{"compound": "missing Ge atom close to the GeO2/Ge(001) heterointerface", "system": "2.1 Å into the Ge from interface 1, at a site bonded to 4 Ge", "method": "HSE06", "remark": "one site in one model; a metastable level; includes a wider rearrangement of the stack; its rebonding leaves an atom further out short of a bond; not converged with the cell's size; this method missed its lab check", "thermodynamic transition level ε(-3/-4) relative to the Ge valence band maximum [eV]": 0.65, "E_C − E_t (-3/-4, Ge) [eV]": 0.02, "thermodynamic charge-state transition energy (-3/-4) measured from the valence band top of amorphous GeO2 [eV]": 4.19, "(-3/-4) charge transition level below the CBM of amorphous GeO2 [eV]": 0.99}
{"compound": "complex of one oxygen vacancy and 2 hydrogen atoms near the interface of Al2O3 on Ge(001)", "system": "0.4 Å into the amorphous Al2O3 from interface 1, the upper (001) face of Ge against Al2O3", "method": "HISS", "remark": "one site in one model; one charge is only metastable; the passivant doesn't stay bonded at the defect; the same calculation in HSE06 missed its lab check", "thermodynamic transition level ε(0/-1) relative to the Ge valence band maximum [eV]": 2.39, "thermodynamic transition level ε(0/-2) relative to the Ge valence band maximum [eV]": 1.76}
{"compound": "complex of one oxygen vacancy and 2 fluorine atoms near the interface of HfO2 on Ge(001)", "system": "0.4 Å into the amorphous HfO2 from interface 1, the upper (001) face of Ge against HfO2", "method": "HISS", "remark": "one site in one model; one charge is only metastable; includes a wider rearrangement of the stack; the same calculation in HSE06 missed its lab check", "thermodynamic transition level ε(0/-1) relative to the Ge valence band maximum [eV]": 1.29, "thermodynamic transition level ε(0/-2) relative to the Ge valence band maximum [eV]": 1.09}